First-principles data

| Crystal | Symmetry | Case | Theory | Remark | Result |
|---|---|---|---|---|---|
| gaseous GeH2Cl⁺ | - | singlet, cation of: chlorogermyl radical | ωB97X-D3(BJ) | - | Ge–H interatomic distance (central atom to ligand) 1.516 angstrom; Ge–Cl interatomic distance 2.040 angstrom; Cl–Ge–H angle 117 °; H–Ge–H interatomic angle 127 ° |
| B4C | Cm | N on C's site, on the 2a site with 4 B neighbours at a mean 1.56 Å | DD-RSH-CAM | this method missed its lab check | highest stable defect charge state 1 e; minimum stable charge state -1 e |
| thermal ALD of Mo on Mo(110) using MoCl4 and H2O | - | doses: 10 Pa for 2 s then 100 Pa for 10 s, with 5 s purges | a mean-field microkinetic model on optB88-vdW//rev-vdW-DF2 (worse than guessing on published processes) | this model missed its lab check; saturation is unsure, as dense layers rebuild the surface; no growth of Mo; that may be false, as this functional puts deposition too far uphill | net Mo growth per cycle at 400 °C 0.00 atoms/nm² |
| low-density amorphous InGaZnO4 (5.53 g/cm³) | - | Zn atom (bonded to 4 O; 3.61 Å from the defect) at interstitial H (charge +1; as a hydroxyl; nearest metals Zn at 2.5 Å, In at 2.6 Å, In at 2.6 Å, In at 2.7 Å and Ga at 2.9 Å) | r²SCAN | not checked against measurements; a learned potential made the glass; without the cell's charged background, about 0.2 eV higher per unit of positive charge; with the core hole its sign may differ | initial-state Zn 1s core-level shift (CLS) from the mean Zn binding energy in the defect-free film 0.02 eV; initial-state chemical shift of the Zn 1s XPS binding energy from the same atom's defect-free value 0.04 eV |
| (101)-oriented anatase-phase TiO2 with HF adsorbed on its previously bare surface at an areal density of 7.8 nm⁻² | - | 1.16 nm² cell | r2SCAN+rVV10 | a rebuilt layer, which a real surface needn't reach | mean atoms-in-molecules (AIM) charge by Bader partitioning for added H with O coordination number 1 0.66 e; mean H-O bond distance for added H coordinated to 1 O 1.001 angstrom |
| otherwise H-terminated Si(110) | - | band of the bend of SiH bonded to three Si (2 modes per cell) at the reacting site before the step SiH2Cl* → SiH* + HCl(g) (at two bonded surface atoms (Ge-SiH2Cl and Ge-H)), 1.3 nm² cell | r2SCAN+rVV10 | - | harmonic vibrational frequency (intensity-weighted average) 631 cm⁻¹; vibrational wavenumber in the harmonic approximation with hydrogen exchanged for deuterium 471 cm⁻¹ |
| As-doped wurtzite Al0.75Sc0.25N (2.08% anion substitution) | - | stress-free, one quasi-random Al36Sc12N47As cell, single domain | LDA | the same calculation in r2SCAN+rVV10 missed its lab check | d33 17.1 pm/V; d31 -6.3 pm/V; d15 -2.9 pm/V; d33,f of a substrate-clamped film along the c axis 10.13 pm/V |
| HfCl4 on the 2×1 reconstructed Ge(100) surface terminated by one Cl per dimer atom | - | coverage 0.78 per nm², intact | r2SCAN+rVV10 | - | energy cost of deforming the surface to its adsorbed geometry 0.23 eV; adsorbate preparation energy 0.38 eV; interaction energy (E_int) of the distorted fragments, adsorbate and surface -1.01 eV; nonlocal correlation contribution to the adsorption energy (dispersion) -0.50 eV; adsorption-induced change in zero-point energy 0.02 eV; highest harmonic vibrational frequency of the adsorbate 386 cm⁻¹ |
| gaseous Ta(NtBu)F2⁺ | - | singlet, cation of: (tert-butylimido)difluorotantalum | ωB97X-D3(BJ) | - | zero-point vibrational energy (ZPVE) 3.593 eV |
| Br_S in free-standing monolayer 2H-WS2 | - | - | rev-vdW-DF2 | such values missed their lab check | trap level E_t − E_v (+/0) 1.18 eV; trap depth E_c − E_t (+/0) 0.68 eV; ε(+1/0) − E_vac -4.75 eV; trap level E_t − E_v (0/-) 1.88 eV; trap depth E_c − E_t (0/-) -0.01 eV; ε(0/-1) − E_vac -4.05 eV |
| hydroxylated rutile SnO2(110), with 4.7 terminal OH and 4.7 bridging OH per nm² | - | reaction (O)2Sn(NMe2)2* + H2O → (O)2Sn(NMe2)(OH)* + HNMe2 (co-reactant's ligand exchange; following O-H* + Sn(NMe2)4 → O-Sn(NMe2)3* + HNMe2 and then O-H* + O-Sn(NMe2)3* → (O)2Sn(NMe2)2* + HNMe2; the grafted Sn is bonded to two O of the surface), 1.29 nm² cell | transition-state theory on RPBE//r2SCAN+rVV10 | r2SCAN+rVV10 missed its lab check on barriers; a lower path may exist; sensitive to the slab's thickness; the products lie above the transition state; the starting fragment isn't quite the equation's | log10 of the gas-surface reaction rate in s⁻¹ per free site at a reactant gas pressure of 1 Torr and 100 °C -2.4; log10 of the gas-surface reaction rate in s⁻¹ per free site at a reactant gas pressure of 1 Torr and 200 °C -1.6; log10 of the gas-surface reaction rate in s⁻¹ per free site at a reactant gas pressure of 1 Torr and 300 °C -1.1; log10 of the gas-surface reaction rate in s⁻¹ per free site at a reactant gas pressure of 1 Torr and 400 °C -0.7 |
| BaAu2Sb2 | P21/m | r2SCAN structure, axes b < a < c | HSE06 + Boltzmann transport with a constant mean free path | not checked against measurements; without dispersion, so weakly bound layers or chains may lie too far apart | orbital MR (B ⊥ I, Bλ = 100 T nm, three-axis average) 3.1 %; orbital MR (B ⊥ I, Bλ = 1000 T nm, three-axis average) 78 %; orbital Δρ_∥/ρ_0 averaged over three axes at Bℓ = 100 T·nm 1.1 %; orbital Δρ_∥/ρ_0 averaged over three axes at Bℓ = 1000 T·nm 24 % |
| gaseous Ir(CO)(PF3)⁺ | - | singlet, cation of: carbonyl(trifluorophosphine)iridium | ωB97X-D3(BJ) | - | Ir partial atomic charge (Hirshfeld) 0.40 e; charge on the carbonyl ligand from Hirshfeld population analysis 0.18 e; Hirshfeld charge on the PF3 ligand 0.42 e |
| ligand redistribution WCl5(g) + SiH2Cl2(g) → WHCl4(g) + SiHCl3(g) | - | - | ωB97M-V//ωB97X-D3(BJ) | not checked against measurements; strong spin-orbit coupling is left out | activation enthalpy at 298 K relative to the separated reactants on the doublet surface 53.6 kJ mol⁻¹ |
| gaseous Hf(MeCp) | - | name: (methylcyclopentadienyl)hafnium | ωB97M-V//ωB97X-D3(BJ) | not checked against measurements | EA_v 0.11 eV |
| shorted MFM stack of RuAl(110)/o-Hf0.5Zr0.5O2(001) (Pca21)/RuAl(110) | - | 8 cation planes thick, ordered alloy, CsCl-type RuAl strained to fit the film, abrupt single-domain model, polarization counted from cubic fluorite, at the interface that the polarization points toward | r2SCAN+rVV10 | not checked against measurements; the film reconstructed here | interfacial separation (outermost film cations to first electrode plane) 2.42 angstrom; rumpling of the electrode's first atomic plane 0.53 angstrom; areal charge density σ of the nearer electrode half from Bader analysis 0.57 e/nm²; average net Bader charge of the outermost O in the film -1.38 e; maximum height of the film's O atoms above its outermost cation plane 0.91 angstrom |
| monoclinic Hf0.5Zr0.5O2, space group P21/c, doped with gadolinium (6.25% of cation sites) and containing 1.56% compensating oxygen vacancies | - | clamped to the polar phase's (001) plane at -2% biaxial strain, in its own lowest orientation, one quasi-random Hf15Zr15Gd2O63 cell | HSE06 on r2SCAN+rVV10 geometries | not checked against measurements; 4f levels left out | calculated band gap (counting any defect levels) 5.32 eV |
| ferroelectric orthorhombic (Pca2_1) HfO2(001) sandwiched between short-circuited Si-terminated MoSi2(001) electrodes | - | 8 cation planes thick, tetragonal MoSi2 strained to fit the film, abrupt single-domain model, polarization counted from cubic fluorite, at the interface that the polarization points away from | r2SCAN+rVV10 | not checked against measurements | surface density of contacts between the film's Hf and the electrode's Si 9.6 per nm²; minimum distance between Hf in the film and Si in the electrode 2.75 angstrom; average length of interfacial contacts between Hf atoms of the film and Si atoms of the electrode 3.11 angstrom |
| single germanium vacancy near the boundary between SiO2 and (001) Si0.75Ge0.25 pseudomorphically strained to silicon | - | 2.1 Å into the Si0.75Ge0.25 from interface 1, at a site bonded to 1 Ge + 3 Si | HSE06 | one site in one model | total spin magnetization in charge state +1 1 Bohr magnetons; shortest Si–Ge separation across the vacancy, charge state +1 2.48 angstrom; largest Hirshfeld atomic magnetic moment, on Si, in charge state +1 0.49 Bohr magnetons |
| gaseous WF5(NH2) | - | name: amidopentafluorotungsten | ωB97M-V without VV10//ωB97X-D3(BJ) | - | permanent electric dipole moment 3.89 D |
| wurtzite Al0.67Sc0.33N with Gd on 4.17% of the cation sites | - | stress-free, one quasi-random Al30Sc16Gd2N48 cell | LDA | - | √(C_33^D/ρ) 8.04 km/s |
| fragmentation of surface-bound Mo(NH3)Br2 into surface-bound MoBr2 and NH3 on the (001) face of beta-Mo2N terminated by molybdenum and nitrogen | - | - | rev-vdW-DF2 | - | molybdenum-nitrogen distance in the activated complex (bond being broken) 2.52 angstrom; abs(ν_imag) at the TS, rigid slab 140 cm⁻¹; net Bader charge of the adsorbate at the transition state -0.48 e; ΔZPE‡ (forward) -0.06 eV |
| bare W(100) | - | one impact of a neutral 8 eV He atom, incident along the normal, on a line that passes 1.16 Å from W at the top and 1.63 Å from W at the top, slab at 0 K, at the moment of the greatest force on the projectile | r2SCAN molecular dynamics | one trajectory, not a mean | force on the bombarding species 17.6 eV/Å; projectile–W nearest-neighbor distance 1.35 angstrom; projectile depth below the topmost host atom (negative if above) -0.52 angstrom; projectile kinetic energy E_k 0.75 eV |
| polar orthorhombic (Pca21) Hf0.5Zr0.5O2 with Mg on 3.12% of the cation sites and compensating vacancies on 1.56% of the O sites | - | (111) film at +3% biaxial strain, one quasi-random Zr16Hf15MgO63 cell | PBEsol | not checked against measurements | unit-cell dimension a 5.303 angstrom; b 5.100 angstrom; unit-cell parameter c 5.108 angstrom |
| Hf(NEtMe)4 adsorbed on amorphous HfO2 with 6.7 OH per nm² | - | coverage 0.42 per nm², reacted: HfC12H33N4 (with H from the surface, on O) | HSE06-D3//r2SCAN+rVV10 | not checked against measurements; one small patch, and a learned potential made the glass; other products may be lower | reactive adsorption energy from the gas (negative if exothermic) -2.54 eV |
| bixbyite In2O3 | Ia-3 | Fe on In's site, charge 0, spin 5/2, on the In site with 6 O at a mean 2.19 Å, about C2 symmetry, nucleus: In with 6 O at 2.12 to 2.24 Å, 3.35 Å from the atom with the most spin, mean of 2 alike | HSE06 | the isotropic part lacks core polarization | ¹¹⁵In HFC tensor principal value closest to zero -0.61 MHz; indium-115 hyperfine tensor eigenvalue with the second-largest absolute value -1.77 MHz; largest-magnitude principal value of the ¹¹⁵In hyperfine tensor -2.17 MHz |
| gaseous MoCl5(OMe2) | - | - | PBE0-D3(BJ) | - | minimum Mo-Cl distance from the central atom to a ligand 2.231 angstrom; d_max(Mo-Cl), center to ligand 2.310 angstrom; Mo-O bond distance, center to ligand 2.273 angstrom; IAO partial charge of the central Mo atom 1.26 e; central-atom Mo charge from Bader charge analysis 2.20 e |
| free-standing (111) slab of polar orthorhombic (Pca21) ZrO2 with 5 cation layers | - | polar axis c, 1×2 cell, with 1 × (OH⁻ added on the positive face and H⁺ added on the negative face) per 92 Å² cell | PBEsol on r2SCAN+rVV10 geometries | not checked against measurements; sensitive to the arrangement of H | E_vac at the face with positive polarisation charge referenced to E_vac at the face with negative polarisation charge -0.67 eV |
| amorphous In-Ga-Zn oxide (In:Ga:Zn = 2:1:2) | - | O atom (bonded to 1 In and 3 Zn; 3.22 Å from the defect) at an O vacancy (charge 0; the missing O was bonded to 2 In and 2 Zn; nearest metals Zn at 1.6 Å, Zn at 1.7 Å, In at 1.9 Å, In at 2.6 Å and Ga at 3.4 Å) | LAK on r2SCAN geometries | such values missed their lab check; a learned potential made the glass | ¹⁷O quadrupole coupling constant (C_Q) 1.48 MHz |
| Cu interstitial in a-Na2Si2O5 | - | charge 0, mean over cells | HSE06 on r2SCAN geometries | not checked against measurements; a learned potential made the glass; a lower path may be missing; charge or spin leaves the guest in some cells; an electronic state is unsure | barrier to diffuse 10 Å from its lowest-energy site 1.23 eV |
| gaseous TaO2H | - | name: hydridodioxotantalum | ωB97X-D3(BJ) | - | Ta partial atomic charge (Hirshfeld) 0.93 e; Hirshfeld charge per O atom -0.40 e; H partial atomic charge (Hirshfeld) -0.12 e |
| (110) twin interface in NiSi (MnP type) | - | - | r²SCAN | - | largest interstitial site radius, taken to the nearest atomic centre rather than the atom's surface 1.94 angstrom |